First-principles data

rhombohedral Ca4Mn3O7 in R3, #146
functional: r2SCAN+U
total magnetic moment per atom: 0.00 μB/atom

rhombohedral sodium yttrium sulfide (NaYS2) in R-3m, #166
functional: HSEsol
total magnetic moment per atom: 0.00 μB/atom

Mn2PdRhTe2 in P-4m2
functional: DFT (r2SCAN)
total magnetic moment per atom: 1.51 μB/atom

trigonal K2NiC2 in P-3m1, #164
functional: r2SCAN+rVV10
total magnetic moment per atom: 0.00 μB/atom

orthorhombic Ho3Hg in Pnma, #62
functional: DFT (r2SCAN)
remark: 4f moments left out
total magnetic moment per atom: 0.20 μB/atom

hexagonal KGe3NbO9 in P-6c2, #188
functional: r2SCAN+rVV10
total magnetic moment per atom: 0.00 μB/atom

monoclinic Zn2MnO3 in Cm, #8
functional: r2SCAN+U
total magnetic moment per atom: 0.00 μB/atom

Tl3PdBr5 in Immm
functional: r2SCAN+rVV10
total magnetic moment per atom: 0.00 μB/atom

α-LiGaO2 in R-3m
functional: DFT (r2SCAN)
total magnetic moment per atom: 0.00 μB/atom

orthorhombic CrBr2F2 in Cmmm, #65
functional: r2SCAN+rVV10
total magnetic moment per atom: 0.00 μB/atom

rutile manganese dioxide
functional: r2SCAN+U
total magnetic moment per atom: 0.00 μB/atom

Mn2NiGa martensite in I-4m2, #119
functional: r2SCAN+rVV10
total magnetic moment per atom: 0.20 μB/atom